First-principles data

We ran r2SCAN on Sr2Co2P2N (space group C2/m) and found that its elastic constant (C44) is 47.5 GPa, its elastic constant (C55) is 48.9 GPa, its elastic constant (C66) is 52.2 GPa, its elastic constant (C15) is -7.7 GPa, its elastic constant (C25) is 15.4 GPa and its elastic constant (C35) is -13.5 GPa.

We ran r2SCAN on Ca3NiCu8 (space group R-3m) and found that its elastic constant (C11) is 125 GPa, its elastic constant (C12) is 67.5 GPa, its elastic constant (C13) is 67.4 GPa, its elastic constant (C33) is 155 GPa, its elastic constant (C44) is 35.8 GPa and its elastic constant (C14) is 5.4 GPa.

We ran r2SCAN on Y5AgAl4 (space group P4/mmm) and found that its elastic constant (C11) is 90.5 GPa, its elastic constant (C12) is 50.6 GPa, its elastic constant (C13) is 58.6 GPa, its elastic constant (C33) is 88.2 GPa, its elastic constant (C44) is 61.3 GPa and its elastic constant (C66) is 61.0 GPa.

When Ba2O7Si2Zn (space group C2/c, #15) is calculated with r2SCAN, the elastic constant (C44) is 29.2 GPa, the elastic constant (C55) is 39.7 GPa, the elastic constant (C66) is 30.4 GPa, the elastic constant (C15) is -15.6 GPa, the elastic constant (C25) is 4.9 GPa and the elastic constant (C35) is -16.6 GPa.